Sr2PtH4 [I4/mmm] was studied in PBEsol, where its 300 K nanowire resistivity for a square cross section 8 nm on a side equals 53.5 μΩ-cm.
Within PBEsol, YPd2Si2 [I4/mmm] is found to have a 300 K nanowire resistivity for a square cross section 8 nm on a side of 15.9 μΩ-cm.
YCu2Si2 [I4/mmm] was studied in PBEsol, where its 300 K nanowire resistivity for a square cross section 8 nm on a side equals 25.7 μΩ-cm.
LaCo2NiB2 [Cmmm] was studied in PBEsol, where its 300 K nanowire resistivity for a square cross section 8 nm on a side equals 13.6 μΩ-cm.
Within PBEsol, LiPt2Zn [Fm-3m] is found to have a 300 K nanowire resistivity for a square cross section 8 nm on a side of 19.6 μΩ-cm.
Within PBEsol, LiMg4In [Cmmm] is found to have a 300 K nanowire resistivity for a square cross section 8 nm on a side of 19.2 μΩ-cm.
Within PBEsol, BaOs2P2 [I4/mmm] is found to have a 300 K nanowire resistivity for a square cross section 8 nm on a side of 46.4 μΩ-cm.
Within PBEsol, Ac2Ni2Br [P-6m2] is found to have a 300 K nanowire resistivity for a square cross section 8 nm on a side of 64.8 μΩ-cm.